Calculated properties

compound, space group, system, functional, remark, result
GaAs, "F-43m, cubic", "Zn_i at the Ga core of the full 60° dislocation, Burgers vector 1/2⟨110⟩, line along ⟨110⟩, glide plane (111), core structure: glide set, with a 5/7 ring and a single period, one defect per 16.0 Å of line", r²SCAN, -, "distance from Zn to its nearest atom (in the bulk, charge +2) 2.51 Å; Löwdin charge of Zn (in the bulk, charge +2) 1.40 e"
zinc interstitial in amorphous Nb2O5, -, "total cell charge +2, mean over cells of the lowest-energy site", r²SCAN, this method missed its lab check; a learned potential made the glass, distance from Zn to its nearest atom 1.96 Å
GaSb, "F-43m, cubic", "Zn substituting for Ga at the Sb core of a 90° Shockley partial, Burgers vector 1/6⟨112⟩, line along ⟨110⟩, glide plane (111), core structure: glide set, with the double-period reconstruction, one defect per 17.3 Å of line", r²SCAN, -, "distance from Zn to its nearest atom (at the core, charge -1) 2.62 Å; Löwdin charge of Zn (at the core, charge -1) 1.15 e; distance of its best site from the core's centre (charge -1) 0.6 Å; excess Voronoi volume of its best site in the clean core (charge -1) 2.0 %"
Ta, Im-3m, "Zn on Ta's site at the 1/2⟨111⟩ edge dislocation, Burgers vector 1/2⟨111⟩, line along ⟨112⟩, glide plane (110), one defect per 8.0 Å of line", PBEsol, -, distance from Zn to its nearest atom (in the bulk) 2.84 Å; Löwdin charge of Zn (in the bulk) 1.12 e